Simulation summary

Q: What does DFT (r2SCAN) give for Ag3 Mg2 O6 Sb1 [R-3c]?
A: The D<sub>calc</sub> is 6.32 g cm⁻³, the formation energy ΔE<sub>cp</sub> relative to the most competing phases is -57 meV per atom and the crystal binding energy relative to isolated atoms is 4.25 eV per atom.

Q: What does DFT (r2SCAN) give for AgIn2AsSe2 [I-4m2]?
A: The average volume per atom is 28 Å3/atom.

Task: estimate the optB86b-vdW result for SrMg2N2 [P-3m1].
Answer: formation energy -0.9 eV per atom

Task: estimate the DFT (r2SCAN) result for La1 Mn1 O6 Sb1 [P-31c].
Answer: average volume per atom 13 Å3/atom

Q: What does Boltzmann equation in r²SCAN give for Ag2 Se1 Si1 Te2 [Cmc2<sub>1</sub>]?
A: The mean relative phonon linewidth at 300 K (r2SCAN) is 9.5 %.

Q: What does HSE06+D3 give for ordered GaSb<sub>0.5</sub>P<sub>0.5</sub> [I-42d]?
A: The formation energy is -0.3 eV per atom.

Task: estimate the DFT (r2SCAN) result for Au6 Sn1 Zn8 [R-3].
Answer: magnetization M 0.0 μB/atom

Task: estimate the DFT (r2SCAN) result for SrSiN2 [P21/c].
Answer: κ<sub>lat</sub> along the a axis at 300 K from the phonon Boltzmann equation in r2SCAN 3.60 W/m·K, lattice thermal conductivity along the b axis at 300 K (BTE, r2SCAN) 4.49 W/m·K, c-axis lattice thermal conductivity at 300 K from the Boltzmann transport equation with r2SCAN 5.38 W/m·K, mean free path above which phonons carry half of the heat at 300 K (Boltzmann transport, r²SCAN) 5.9 nm, direction-averaged phonon thermal conductivity of the isotopically pure crystal at 300 K from the Boltzmann transport equation with r2SCAN 4.33 W/m·K and Γ<sub>4ph</sub>/Γ<sub>total</sub> of heat-carrying phonons at 300 K (r2SCAN, BTE) 8.7 %

Task: estimate the hybrid DFT (HSE06) result for CdBeTe2 [I-42d].
Answer: theoretical bandgap 2.7 eV

Task: estimate the DFT (r2SCAN) result for UCo2Ga [P63/mmc].
Answer: formation energy -0.2 eV per atom

Task: estimate the hybrid DFT (HSE06) result for johannsenite (CaMnSi<sub>2</sub>O<sub>6</sub>).
Answer: birefringence Δn (λ = 193 nm, HSE06 bands) 0.028 and refractive index n at 193 nm from the HSE06 band structure 1.90

Task: estimate the Boltzmann equation in PBEsol result for TlPd2Se3 [P-3m1] (temperature: 300) (remark: relaxed again to a c axis 8% shorter than its try's).
Answer: average fractional linewidth Γ/ω at T = 300 K from the phonon BTE with PBEsol force constants 1.77 % and κ<sub>C</sub>/(κ<sub>P</sub> + κ<sub>C</sub>) at T = 300 K (PBEsol phonon BTE) 6.33 %